DFT results

m-HfO₂(1̄11) surface with mixed hydroxylation, 2.3 bridging and 2.3 terminal OH per nm², reaction O-H* + SiMe3(NC4H8) → O-SiMe3* + pyrrolidine (first ligand exchange), 1.31 nm² cell by r2SCAN+rVV10 → transition-state interatomic distance of the H–N bond made in the reaction 1.05 Å, transition-state interatomic distance of the Si–O bond made in the reaction 2.47 Å, TS bond length of the O–H bond that is cleaved 1.72 Å, TS bond length of the Si–N bond that is cleaved 1.87 Å, lower bound on the imaginary vibrational wavenumber of the transition state 93 1/cm
bimolecular gas-phase insertion step SiCl₂ + IrCl(CO)₃ → Ir(SiCl₃)(CO)₃ by PBE0-D3(BJ)//ωB97X-D3(BJ) (remark: the same calculation in ωB97M-V missed its lab check on transition metals' reaction enthalpies) → enthalpy of reaction at 298 K -226.2 kJ mol⁻¹
bare Cu(111), full inhibitor layer of N,N-dimethylaniline (bound by PhNMe2 → C8H10N* + ½ H2), 1.48 nm² cell, 2.0 molecules per nm² by r2SCAN+rVV10 (remark: the full layer is unfavourable at 200 °C and 100 Pa; this layer may not form) → maximum opening diameter after the weakest-bound molecule is lost 6.4 Å, fractional coverage based on van der Waals radii 0.94, maximum gap diameter, d_max 1.3 Å, average adsorbate height above the surface (to the top atom of each molecule) 4.5 Å
the reaction CH2CCHCCH* → CH2CCH* + CHC* on Al-terminated RuAl(100) by rev-vdW-DF2 → carbon–carbon distance in the transition structure (bond being broken) 2.29 Å, ν_imag of the transition state (magnitude, slab frozen) 253 1/cm, transition-state net Bader charge of the adsorbate -3.30 e, ZPE correction to the forward barrier -0.09 eV
amorphous indium gallium zinc oxide with an atomic ratio of In:Ga:Zn = 3:1:2, O atom (bonded to 2 In and 2 Zn at 1.98 to 2.34 Å), defect-free, quenched sample 4 by LAK on r2SCAN geometries (remark: such values missed their lab check; a learned potential made the glass) → nuclear quadrupole coupling constant C_Q of ¹⁷O -3.04 MHz
[B(HO₂)₂(OH)₂]⁻(aq), tetrahedral, singlet, ligand bound by 2 O, protonated at O ×2; ligand, in any protonation state: peroxide by ωB97M-V/SMD//B3LYP-D4 with 12 explicit outer waters → Σq_IAO(outer H2O) -0.22 e
InGaZnO4 in P2/m, Si on Ga's site next to a vacancy of O, with its cations ordered, on the O site with 1 Ga + 3 In neighbours at a mean 2.15 Å, net spin 1 μB at charge +2 and 0 μB at charge +1, in a metastable form at charge +1 by DD-r2SCAN (remark: one charge is never the lowest (negative U); the pair isn't bound at some charges; such values missed their lab check) → vertical photoionisation energy for electron release from charge state +1 1.80 eV, vertical emission energy for recombination of a valence band hole with the defect in charge state +1 2.28 eV, vertical absorption energy for exciting a valence band electron to the defect at charge +2 4.05 eV
Cl adatom on the Si-terminated (101̄2) surface of NbSi₂ by detailed balance with unit sticking on rev-vdW-DF2 (remark: this method missed its lab check on binding energies) → log10 of the rate constant for desorption in s⁻¹ at 200 °C -24.8, log10 of the rate constant for desorption in s⁻¹ at 300 °C -17.9, log10 of the rate constant for desorption in s⁻¹ at 400 °C -13.1